Task: estimate the r²SCAN result for Ni6 Si2 Tm3 in Im-3m.
Answer: N(EF) 0.26 per eV per atom

Task: estimate the r²SCAN result for In11 Pd6 Y5 in Cmmm.
Answer: worst-axis ρ0λ 57.2 ×10⁻¹⁶ Ω m²

Q: What does r²SCAN give for Pd9 V2 Zn1 in P4/mmm?
A: The average net Bader charge per V atom is 1.30 e, the average net Bader charge per Pd atom is -0.35 e and the average net Bader charge per Zn atom is 0.53 e.

Q: What does r²SCAN+rVV10 give for Br5 F1 Hf1 Rb2 in I4mm?
A: The Vzz(Rb) is 1.42 ×10²¹ V/m², the asymmetry parameter of the electric field gradient at Rb is 0.25, the size of the Rb NMR quadrupolar coupling CQ is 4.58 MHz, the position of the highest-frequency peak in the rubidium NQR spectrum is 2.31 MHz, the Vzz(Hf) is -25.9 ×10²¹ V/m² and the asymmetry parameter of the electric field gradient at Hf is 0.00.

Experimentally, In2 Mo15 Se19 (R-3c) has a band gap of 0 eV (rhombohedral In2 Mo15 Se19 type, a metal, no gap).
Task: estimate the HSE result for In2 Mo15 Se19 in R-3c.
Answer: calculated band-gap energy 0.0 eV

Q: What does r²SCAN give for HoAsSe in Pnma?
A: The elastic stiffness constant C44 is 89.7 GPa, the elastic stiffness constant C55 is 43.4 GPa and the elastic stiffness constant C66 is 43.5 GPa.

Task: estimate the r²SCAN result for Ga6 Pd4 Y1 in P-6m2.
Answer: reflectivity at 450 nm 56 %, reflectivity at 550 nm 67 %, reflectivity at 633 nm 69 % and reflectivity at 650 nm 70 %

Task: estimate the r²SCAN result for Ba4CrPa3O12 in Im-3m.
Answer: cell volume per atom 16 Å3/atom

Q: What does r²SCAN+rVV10 give for TaMo2Se4S2 in R3m?
A: The Ta–S nearest-neighbor distance is 2.47 Å and the Mo–Se nearest-neighbor distance is 2.53 Å.

Q: What does r²SCAN give for Cu3 Pt4 Zn1 in I4/mmm?
A: The Pt–Cu nearest-neighbor distance is 2.63 Å and the Pt–Zn nearest-neighbor distance is 2.64 Å.

Q: What does r²SCAN give for ordered Hf0.8Ti0.2Zn in P4/mmm?
A: The Ti–Zn nearest-neighbor distance is 2.72 Å and the Hf–Zn nearest-neighbor distance is 2.83 Å.

Task: estimate the r²SCAN result for Ca2 Ge1 Rh2 Si1 in P4mm.
Answer: absorption cross section per unit volume of a small sphere in water from 400 to 700 nm 21 μm²/μm³ and absorption cross section per unit volume of a small sphere in water from 700 to 1350 nm 6.9 μm²/μm³

Q: What does r²SCAN give for Li3Bi7S12 in C2/m?
A: The mean Bader basin volume V_Bader of Li is 4.0 Å3, the mean Bader basin volume V_Bader of Bi is 22.4 Å3 and the mean Bader basin volume V_Bader of S is 29.8 Å3.

Q: What does r²SCAN give for the 189Os Mössbauer spectrum of Mg1 O9 Os2 Sr3 in P-3m1?
A: The Os isomer shift relative to a ¹⁸⁹Ir source is -0.11 mm/s.

Q: What does r²SCAN+rVV10 give for Ag1 In2 Mn1 Te4 in Fmm2?
A: The formation energy per atom is -0.3 eV/atom.

Task: estimate the r²SCAN+U result for SrNi3Pd4O12 in Im-3.
Answer: asymmetry parameter of the electric field gradient at O 0.81, size of the O NMR quadrupolar coupling CQ 9.25 MHz and position of the highest-frequency peak in the oxygen NQR spectrum 2.53 MHz

Q: What does r²SCAN+rVV10 give for Cl5 K1 Na1 Y1 in C2/c?
A: The hull distance is 66 meV atom⁻¹, the atomization energy per atom is 4.05 eV/atom and the mass per unit volume is 2.30 g cm⁻³.

Task: estimate the r²SCAN result for F2 H3 K3 O8 S2 in C2.
Answer: cell volume per atom 14 Å3/atom

Q: What does r²SCAN give for Cu3 Pt5 in R-3m?
A: The formation energy per atom is -0.2 eV/atom.

Q: What does r²SCAN give for Cs2Cu3SnF12 in P21/c?
A: The dE_g/dP is -10.1 meV/GPa, the calculated slope of Eg versus the natural logarithm of volume is 0.32 eV, the calculated direct-gap volume deformation potential aV is 0.34 eV, the d ln μ/d ln V of the magnetic moment μ is -0.06 and the bulk modulus is 32.0 GPa.

Q: What does r²SCAN give for AuSn3 in I-42m?
A: The Drude plasma frequency is 4.02 eV, the rms electron group velocity at EF is 6.14 ×10⁵ m/s, the electrical resistivity times electron MFP is 20.7 ×10⁻¹⁶ Ω m², the ωp,min is 3.09 eV, the maximum plasma frequency is 5.42 eV and the figure of merit ρλ along the optimal transport axis is 12.5 ×10⁻¹⁶ Ω m².

Task: estimate the r²SCAN + SOC result for KPbRhO4 in Imma.
Answer: valence-band spin splitting 0.00 meV, linear spin-splitting coefficient for holes 0.00 eV Å, spin-orbit-induced spin splitting in the conduction band 0.00 meV and spin-splitting parameter α of the conduction band 0.00 eV Å

Task: estimate the r²SCAN+rVV10 result for ZnInGaTe2Se2 in C2.
Answer: average net Bader charge per Zn atom 0.69 e, average net Bader charge per In atom 0.97 e, average net Bader charge per Ga atom 0.88 e, average net Bader charge per Te atom -0.50 e and average net Bader charge per Se atom -0.77 e

Q: What does r²SCAN shifted to the HSE06 gap + SOC give for F3 Fr1 Hg1 in Pm-3m?
A: The coefficient of direct absorption for 589 nm light is 0.00 per μm and the ideal solar cell efficiency η (thickness L = 0.5 μm, direct absorption) is 0.0 %.

Task: estimate the r²SCAN result for C5 La4 Ru3 in C2/m.
Answer: unscreened free-carrier plasma energy ħω_p 1.86 eV, minimum unscreened plasma energy over polarizations 1.03 eV, lowest plasmon excitation energy 10.58 eV, solar absorptance of an opaque sample 50 %, luminous transmittance of a 10 nm thick film 31 % and hyperbolic bandwidth 0.00 eV

Task: estimate the r²SCAN+U result for Br4 I2 Np1 Rb2 in I4/mmm.
Answer: hull distance 31 meV atom⁻¹ and mass per unit volume 4.47 g cm⁻³

Q: What does r²SCAN+U give for Cr2O3 in Pbcn?
A: The Cr 3d electron count per atom (filled states) is 4.1, the Cr 3d-band center vs. VBM (occupied states) is -2.10 eV, the O 2p electron count per atom (filled states) is 5.0 and the O 2p-band center vs. VBM (occupied states) is -3.60 eV.

Task: estimate the r²SCAN result for MgPd2Au8 in Immm.
Answer: density of states at the Fermi level with spin-orbit coupling 0.34 per eV per atom

Task: estimate the r²SCAN result for Na2Zn(PO4)(OH) in P21/c.
Answer: Zn 3d electron count per atom (filled states) 9.9, Zn 3d-band center vs. VBM (occupied states) -3.91 eV, H 1s electron count per atom (filled states) 0.3, H 1s-band center vs. VBM (occupied states) -5.89 eV, P 3p electron count per atom (filled states) 1.1 and P 3p-band center vs. VBM (occupied states) -4.51 eV

Task: estimate the r²SCAN+rVV10 result for C17H6F4I2N2O in P-1.
Answer: calculated band-gap energy 2.0 eV

Task: estimate the r²SCAN result for Ba6 Rh1 Zn2 in P21/c.
Answer: Ba–Rh nearest-neighbor distance 2.99 Å and Ba–Zn nearest-neighbor distance 3.43 Å

Q: What does r²SCAN give for Ga1 In2 Sc1 in P4/mmm?
A: The worst-axis ρ0λ is 13.2 ×10⁻¹⁶ Ω m².